{"compound": "SnCo2Hf", "space_group": "P4_2/mmc", "system": "spin polarisation off", "method": "r2SCAN", "DOS near E_F (about ±0.4 eV) [states/eV per atom]": 0.870}
{"compound": "PtNb3S8", "space_group": "P-3m1", "method": "r²SCAN+D3(BJ)", "DOS near E_F (about ±0.4 eV) [states/eV per atom]": 0.425}